First-principles data

formula & case & method & remark & result \\
\hline
α-quartz silicon dioxide & F–F defect pair (FO–FO), charge -1, spin 1/2, about C1 symmetry, nucleus: Si with 1 F at 1.65 Å, 2 O at 1.70 Å and 1 Si at 2.35 Å, part of the defect and with the most spin & HSE06 & this charge is never the stable one & local spin population from Voronoi analysis 0.435 electrons; s-orbital spin population in the atom's PAW sphere 0.063 electrons; spin-up minus spin-down p occupation in the atom's PAW sphere 0.105 electrons; integrated d spin density inside the atomic PAW sphere 0.021 electrons \\
low-density amorphous structure of InGaZnO$_4$ at 5.24 grams per cubic centimetre & O atom (of a hydroxyl; neighbours Zn at 2.05 Å (which has 5 O), In at 2.15 Å (6 O); H at 0.971 Å; 0.97 Å from the defect) at interstitial H (charge -1; as a hydroxyl; nearest metals Zn at 2.7 Å, In at 2.7 Å, Ga at 3.0 Å, Ga at 3.1 Å and In at 3.2 Å) & r2SCAN & not checked against measurements; a learned potential made the glass; metals trap two of the electrons, and in HSE06 such forms are almost never as stable as charge +1; includes a lasting rearrangement of the glass; without the cell's charged background, about 0.2 eV higher per unit of positive charge; with the core hole its sign may differ & initial-state chemical shift of the O 1s binding energy from its mean in the defect-free film -0.21 eV; initial-state O 1s core-level shift (CLS) from the same atom's binding energy in the pristine structure -0.10 eV \\
dissociation of SiCl$_3$OCH(CH$_2$N(CH$_3$)$_2$)(CH$_3$)* into SiCl$_2$OCH(CH$_2$N(CH$_3$)$_2$)(CH$_3$)* and Cl* on Ni/Si-terminated NiSi(111) & - & RPBE//rev-vdW-DF2 & it probably has a faster way to split; the reactant is unbound in this method, so this means little & E$_{TS}$ − E$_{IS}$, with the adsorbed reactant as initial state 1.25 eV \\
diffusion of the Si self-interstitial along the coincidence interface of tetragonal MoSi2(110) with bcc Ta(110) & 3:7 coincidence cell, rotation angle 24.7°, Ta strained by 1.4% and -3.1% & PBEsol & the same calculation in r2SCAN missed its lab check; an idealized interface & diffusion barrier along [-111] 1.17 eV; migration barrier in the plane, perpendicular to [-111] 1.17 eV; lowest activation energy for migration along the boundary minus that in the bulk 0.76 eV; migration barrier in the easiest direction minus the bulk's, plus the segregation energy -3.03 eV \\
gas-phase dissociative electron attachment e⁻ + SiCl(OEt) → SiCl + OEt⁻ & - & ωB97M-V//ωB97X-D3(BJ) & not checked against measurements & thermochemical threshold E$_{th}$(0 K) 3.27 eV \\
breaking of the silicon-silicon bond in Si(OH)$_3$-SiH$_3$ (a molecular model of silicon) by the HF$_2$⁻ ion in water & no further explicit waters, etchant at 1 mol/L, associative path & ωB97M-V/C-PCM//B3LYP-D4 & this method missed its lab check; the change with temperature is unreliable; B3LYP-D4 and ωB97M-V disagree, so the saddle may be misplaced; with so few waters the separated reactants lie too high, so the etchant seems too reactive & log10 of the per-bond transition state theory rate in s⁻¹ at 80 °C in 1 M etchant 7.2 \\
amorphous mixed oxide of indium, gallium and zinc in the atomic proportions 1:1:2 & Ga atom (neighbours O at 1.79, 1.84, 1.92 and 1.95 Å; nearest metal Zn at 2.73 Å; 2.45 Å from the defect) at interstitial H (charge +1; as a hydroxyl; nearest metals Ga at 2.5 Å, Zn at 2.6 Å, Zn at 2.6 Å, Ga at 2.7 Å and In at 2.7 Å) & HSE06 ΔSCF on r2SCAN geometries & not checked against measurements; a learned potential made the glass; without the cell's charged background, about 0.2 eV higher per unit of positive charge & Ga 2p BE shift vs. mean Ga BE of the defect-free film 0.15 eV \\
pristine TiN (100) facet & Cl atom (bonded to Ti, and to Ti of the surface; one of 4 alike) of intact adsorbed TiCl4, 0.86 nm⁻² coverage & r2SCAN on r2SCAN+rVV10 geometries & - & ground-state Bader charge of Cl -0.68 e; Bader charge on core-ionised Cl, counting the hole's positive charge -0.06 e; extra electrons in the adsorbate's Bader volumes with the core hole relative to the ground state (overestimate of charge transfer) 0.62 \\